DFT results

| crystal | symmetry | theory | remark | result |
|---|---|---|---|---|
| orthorhombic YPdAs | No. 62 | HSE06+SOC | - | Seebeck coefficient S$_{c}$ of the undoped material at 300 K -54 μV K⁻¹; Seebeck coefficient S$_{c}$ of the undoped material at 600 K -50 μV K⁻¹; Seebeck coefficient S$_{c}$ of the undoped material at 900 K -52 μV K⁻¹ |
| monoclinic IrP$_{2}$ | No. 14 | r2SCAN+SOC | The undoped crystal's own electrons and holes change the coefficient by 10 μV/K or more up to 10¹⁹ per cm³ at 900 K, and the second set's often at heavier doping and lower temperature too. Those values hang on the gap, and on giving electrons and holes the same relaxation time. r2SCAN usually makes a gap too narrow. HSE06 gives these bands a gap of 1.17 eV | Seebeck coefficient S of the undoped material in its most conductive direction at 600 K 481 μV K⁻¹; Seebeck coefficient S of the undoped material in its most conductive direction at 900 K 262 μV K⁻¹; 600 K undoped thermopower along the axis of second-highest σ 463 μV K⁻¹; 900 K undoped thermopower along the axis of second-highest σ 3 μV K⁻¹; thermoelectric power of the undoped crystal along its least conducting principal axis at 600 K -208 μV K⁻¹; thermoelectric power of the undoped crystal along its least conducting principal axis at 900 K 342 μV K⁻¹ |
| CuCd2GaTe4 | I-42m | HSE06+SOC | - | thermopower S (undoped, T = 600 K) -584 μV K⁻¹; thermopower S (undoped, T = 900 K) -365 μV K⁻¹ |
| monoclinic AgBi$_{3}$S$_{5}$ | No. 12 | r2SCAN+SOC | The undoped crystal's own electrons and holes change the coefficient by 10 μV/K or more up to 10¹⁹ per cm³ at 600 K and up to 10²⁰ at 900 K, and the second set's often at heavier doping and lower temperature too. Those values, of which some even have their sign reversed, hang on the gap, and on giving electrons and holes the same relaxation time. r2SCAN usually makes a gap too narrow. HSE06 gives these bands a gap of 0.64 eV | Seebeck coefficient S of the undoped material in its most conductive direction at 300 K -304 μV K⁻¹; Seebeck coefficient S of the undoped material in its most conductive direction at 600 K -180 μV K⁻¹; Seebeck coefficient S of the undoped material in its most conductive direction at 900 K -139 μV K⁻¹; 300 K undoped thermopower along the axis of second-highest σ 34 μV K⁻¹; 600 K undoped thermopower along the axis of second-highest σ 61 μV K⁻¹; 900 K undoped thermopower along the axis of second-highest σ 58 μV K⁻¹ |
| Y4Te3Se2S2 | C2/m | r2SCAN+SOC | - | Seebeck coefficient S of the undoped material in its most conductive direction at 900 K -913 μV K⁻¹; 900 K undoped thermopower along the axis of second-highest σ 470 μV K⁻¹; thermoelectric power of the undoped crystal along its least conducting principal axis at 900 K 528 μV K⁻¹ |
| 3R-MoS2 | R3m | r2SCAN+SOC | The undoped crystal's own electrons and holes change the coefficient by 10 μV/K or more up to 10¹⁸ per cm³ at 900 K, and the second set's often at heavier doping and lower temperature too. Those values hang on the gap, and on giving electrons and holes the same relaxation time. r2SCAN usually makes a gap too narrow. HSE06 gives these bands a gap of 1.41 eV | a-axis Seebeck coefficient α$_{a}$ (undoped, T = 600 K) -145 μV K⁻¹; a-axis Seebeck coefficient α$_{a}$ (undoped, T = 900 K) -70 μV K⁻¹; Seebeck coefficient S$_{c}$ of the undoped material at 600 K 186 μV K⁻¹; Seebeck coefficient S$_{c}$ of the undoped material at 900 K 81 μV K⁻¹ |
| HfTiS4 | P2/m | r2SCAN+SOC | The undoped crystal's own electrons and holes change the coefficient by 10 μV/K or more up to 10¹⁹ per cm³ at 600 K and up to 10¹⁹ at 900 K, and the second set's often at heavier doping and lower temperature too. Those values hang on the gap, and on giving electrons and holes the same relaxation time. r2SCAN usually makes a gap too narrow. HSE06 gives these bands a gap of 1.08 eV | Seebeck coefficient S of the undoped material in its most conductive direction at 300 K 858 μV K⁻¹; Seebeck coefficient S of the undoped material in its most conductive direction at 600 K 507 μV K⁻¹; Seebeck coefficient S of the undoped material in its most conductive direction at 900 K -146 μV K⁻¹; 300 K undoped thermopower along the axis of second-highest σ -653 μV K⁻¹; 600 K undoped thermopower along the axis of second-highest σ -279 μV K⁻¹; 900 K undoped thermopower along the axis of second-highest σ 381 μV K⁻¹ |
| PbFCl-type NdSF | - | r2SCAN+SOC | - | a-axis Seebeck coefficient α$_{a}$ (undoped, T = 900 K) -435 μV K⁻¹; Seebeck coefficient S$_{c}$ of the undoped material at 900 K -567 μV K⁻¹ |